Computed values

formula & space group & system & method & remark & result \\
\hline
ordered Sn₀.₅Ge₀.₅Te & R3m & Va_Ge center & r²SCAN+rVV10 with HSE06 band edges & Its formation energy is below zero at every Fermi level, so either the crystal takes up this defect in bulk, or a competing phase that would limit it isn't listed & (-1/0) level relative to the valence band maximum 0.01 eV; (-1/0) level's depth below the conduction band minimum 0.27 eV; (-2/-1) level relative to the valence band maximum 0.03 eV; (-2/-1) level's depth below the conduction band minimum 0.25 eV \\
Ge2SiO6 & C2/c & interstitial H & HSE06 & - & (-1/+1) level relative to the valence band maximum 4.52 eV; (-1/+1) level's depth below the conduction band minimum 1.38 eV \\
YInO3 & P63cm & Mg on Y's site, site 2a at 0 0 0 & r²SCAN with HSE06 band edges & - & (+1/+2) level relative to the valence band maximum 0.77 eV; (+1/+2) level's depth below the conduction band minimum 2.80 eV; (-1/0) level relative to the valence band maximum 1.17 eV; (-1/0) level's depth below the conduction band minimum 2.39 eV \\
HfZrO4 & Pc & Sr on Hf's site next to interstitial H, an ordered alloy & HSE06 & - & (-3/-1) level relative to the valence band maximum 4.05 eV; (-3/-1) level's depth below the conduction band minimum 1.53 eV \\
ordered Mg₀.₂₅Cd₀.₇₅Te & I4̄2m & Hᵢ center & HSE06 & - & (-1/+1) level relative to the valence band maximum 1.28 eV; (-1/+1) level's depth below the conduction band minimum 0.73 eV \\
LiInSe2 & Pna21 & N on Se's site, site 4a at 0.08 0.63 0.38 & r²SCAN+rVV10 with HSE06 band edges & - & (-1/0) level relative to the valence band maximum 1.00 eV; (-1/0) level's depth below the conduction band minimum 1.66 eV \\
BiRhSe & P2₁3 & Hᵢ center & HSE06 & - & (0/+1) level relative to the valence band maximum 0.68 eV; (0/+1) level's depth below the conduction band minimum 0.02 eV \\
monoclinic ZrO₂ & P2₁/c & Cl_O–Mg_Zr & HSE06 & - & (-2/-1) level relative to the valence band maximum 5.18 eV; (-2/-1) level's depth below the conduction band minimum 0.03 eV \\
chalcopyrite MgSiAs₂ & I4̄2d & Al_Mg center & r²SCAN with HSE06 band edges & further charges may be stable & (0/+1) level relative to the valence band maximum 1.77 eV; (0/+1) level's depth below the conduction band minimum 0.04 eV \\
4H-SiC & P63mc & vacancy of Si next to interstitial O & r²SCAN & v_Si–O_i(0) can rearrange into a lower defect; v_Si–O_i can rearrange into a lower defect & (0/+1) level relative to the valence band maximum 0.24 eV; (-1/0) level relative to the valence band maximum 1.69 eV \\
B-Ta2O5 & C2/c & interstitial Si & r²SCAN with HSE06 band edges & further charges may be stable & (+3/+4) level relative to the valence band maximum 3.70 eV; (+3/+4) level's depth below the conduction band minimum 0.99 eV \\
Ba₂SiSe₄ & P2₁/m & Va_Se center, Wyckoff 4f, x = 0.01, y = 0.51, z = 0.28 & HSE06 & further charges may be stable & (+1/+2) level relative to the valence band maximum 1.00 eV; (+1/+2) level's depth below the conduction band minimum 2.25 eV; (0/+1) level relative to the valence band maximum 1.09 eV; (0/+1) level's depth below the conduction band minimum 2.16 eV \\
tetragonal BiOCl & P4/nmm & O_Cl center & DD-RSH-CAM & - & (+2/+3) level relative to the valence band maximum 0.20 eV; (+2/+3) level's depth below the conduction band minimum 3.86 eV; (+1/+2) level relative to the valence band maximum 0.84 eV; (+1/+2) level's depth below the conduction band minimum 3.22 eV; (0/+1) level relative to the valence band maximum 1.39 eV; (0/+1) level's depth below the conduction band minimum 2.67 eV \\
BiSe₂ & C2/m & I_Se center, Wyckoff site 4i, x = 0.31, y = 0, z = 0.38 & HSE06 & - & (0/+1) level relative to the valence band maximum 0.79 eV; (0/+1) level's depth below the conduction band minimum 0.00 eV \\
Nb₂Se₉ & P1̄ & F_Se center, Wyckoff site 2i, x = 0.23, y = 0.43, z = 0.09 & r²SCAN+rVV10 with HSE06 band edges & further charges may be stable & (-1/0) level relative to the valence band maximum 0.60 eV; (-1/0) level's depth below the conduction band minimum 0.88 eV \\
Cd₂OSe & I4̄2d & F_O center & r²SCAN with HSE06 band edges & Its formation energy is below zero at every Fermi level, so either the crystal takes up this defect in bulk, or a competing phase that would limit it isn't listed & (0/+1) level relative to the valence band maximum 0.83 eV; (0/+1) level's depth below the conduction band minimum 0.01 eV \\